crystal & symmetry & case & method & result \\
\hline
HfTiO4 & P21212 & (010) surface, 5.1 Å film & r2SCAN meta-GGA & ⟨dNN⟩ 1.861 angstrom; film thickness (nucleus to nucleus) 4.082 angstrom; minimum nearest-neighbour distance 1.798 angstrom \\
SrSi2 & P4332 & (001)-oriented surface, thickness t = 9.7 Å & r2SCAN meta-GGA & ⟨dNN⟩ 2.639 angstrom; film thickness (nucleus to nucleus) 8.546 angstrom; minimum nearest-neighbour distance 2.347 angstrom \\
ZrO2 & P42/nmc & (100)-oriented surface, thickness t = 3.6 Å & GGA-PBEsol & ⟨dNN⟩ 1.974 angstrom; film thickness (nucleus to nucleus) 1.879 angstrom; minimum nearest-neighbour distance 1.974 angstrom \\
AgSe & C2/c & (010) surface, 8.2 Å film & DFT-LDA & ⟨dNN⟩ 2.598 angstrom; film thickness (nucleus to nucleus) 5.704 angstrom; minimum nearest-neighbour distance 2.581 angstrom \\
monoclinic HfO2 & P21/c & (010) surface, 10.3 Å film & GGA-PBEsol & ⟨dNN⟩ 2.018 angstrom; film thickness (nucleus to nucleus) 9.310 angstrom; minimum nearest-neighbour distance 1.904 angstrom \\
InGaSb2 & Cm & (010) surface, 11.4 Å film & GGA-PBEsol & ⟨dNN⟩ 2.867 angstrom; film thickness (nucleus to nucleus) 9.447 angstrom; minimum nearest-neighbour distance 2.800 angstrom \\
B3P2Sb & P3m1 & (11-20) surface, 5.1 Å film & GGA-PBE & ⟨dNN⟩ 1.974 angstrom; film thickness (nucleus to nucleus) 4.248 angstrom; minimum nearest-neighbour distance 1.884 angstrom \\
ScAlO3 & C2/m & (001) surface, 19.2 Å film & GGA-PBE & ⟨dNN⟩ 1.928 angstrom; film thickness (nucleus to nucleus) 16.98 angstrom; minimum nearest-neighbour distance 1.806 angstrom \\
L12 PtNi3 & Pm-3m & (111) surface, 6.2 Å film & GGA-PBEsol & ⟨dNN⟩ 2.502 angstrom; film thickness (nucleus to nucleus) 4.151 angstrom; minimum nearest-neighbour distance 2.487 angstrom \\
Co & - & thin film exposing the (0001) face, around 14 angstroms thick, outermost cobalt swapped out for palladium & GGA-PBE & ⟨dNN⟩ 2.474 angstrom; vertical distance between the top and bottom atoms 12.53 angstrom; minimum distance d_min from a substitution site to any atom in the rest of the slab 2.669 angstrom \\
In & I4/mmm & (100)-oriented surface, thickness t = 5.0 Å & GGA-PBEsol & ⟨dNN⟩ 3.276 angstrom; film thickness (nucleus to nucleus) 3.361 angstrom \\
TiO2 & - & thin film exposing the (110) face, around 12 angstroms thick, outermost oxygen swapped out for sulfur & GGA-PBEsol & ⟨dNN⟩ 1.944 angstrom; vertical distance between the top and bottom atoms 12.00 angstrom; minimum distance d_min from a substitution site to any atom in the rest of the slab 2.245 angstrom \\
β-Sn3N4 & P63/m & (0001) surface, 5.2 Å film & GGA-PBEsol & ⟨dNN⟩ 2.007 angstrom; film thickness (nucleus to nucleus) 4.778 angstrom; minimum nearest-neighbour distance 1.935 angstrom \\
CoI2 & P-3m1 & 2D slab, 1-layer & rev-vdW-DF2 & ⟨dNN⟩ 2.648 angstrom; vertical distance between the top and bottom atoms 2.917 angstrom; unit cell dimension a 3.827 angstrom \\
GaAs & - & (110)-oriented surface, thickness t = 6.0 Å & r2SCAN meta-GGA & ⟨dNN⟩ 2.440 angstrom; film thickness (nucleus to nucleus) 4.471 angstrom; minimum nearest-neighbour distance 2.426 angstrom \\
Hf2TiS6 & C2/m & 2D slab, 2 layers thick & PBE+D3(BJ) & ⟨dNN⟩ 2.473 angstrom; vertical distance between the top and bottom atoms 8.694 angstrom; mean spacing of neighbouring layers 5.715 angstrom \\
Sn2PbSeTe2 & P3m1 & (11-20)-oriented surface, thickness t = 8.8 Å & GGA-PBEsol & ⟨dNN⟩ 2.886 angstrom; film thickness (nucleus to nucleus) 6.875 angstrom; minimum nearest-neighbour distance 2.757 angstrom \\
B2 FeAl & - & (110)-oriented surface, thickness t = 8.0 Å & GGA-PBEsol & ⟨dNN⟩ 2.476 angstrom; film thickness (nucleus to nucleus) 6.542 angstrom; minimum nearest-neighbour distance 2.462 angstrom \\
lacunar spinel Mo4GaSe8 & - & (001)-oriented surface, thickness t = 15.2 Å & GGA-PBEsol & ⟨dNN⟩ 2.434 angstrom; film thickness (nucleus to nucleus) 12.98 angstrom; minimum nearest-neighbour distance 2.391 angstrom \\
CeSi & Pnma & (010)-oriented surface, thickness t = 5.8 Å & GGA-PBEsol & ⟨dNN⟩ 2.699 angstrom; film thickness (nucleus to nucleus) 3.925 angstrom; minimum nearest-neighbour distance 2.386 angstrom \\
SrCl2 & Pnnm & (010)-oriented surface, thickness t = 16.6 Å & GGA-PBEsol & ⟨dNN⟩ 2.842 angstrom; film thickness (nucleus to nucleus) 15.56 angstrom; minimum nearest-neighbour distance 2.788 angstrom \\
MgCu2SnSe4 & C2/m & (100)-oriented surface, thickness t = 19.0 Å & GGA-PBE & ⟨dNN⟩ 2.559 angstrom; film thickness (nucleus to nucleus) 16.27 angstrom; minimum nearest-neighbour distance 2.463 angstrom \\
SiNb2N3 & P-3m1 & (10-10)-oriented surface, thickness t = 7.4 Å & GGA-PBE & ⟨dNN⟩ 1.924 angstrom; film thickness (nucleus to nucleus) 6.400 angstrom; minimum nearest-neighbour distance 1.787 angstrom \\
hexagonal Gd2O3 & P-3m1 & (0001) surface, 17.5 Å film & GGA-PBEsol & ⟨dNN⟩ 2.299 angstrom; film thickness (nucleus to nucleus) 15.84 angstrom; minimum nearest-neighbour distance 2.229 angstrom \\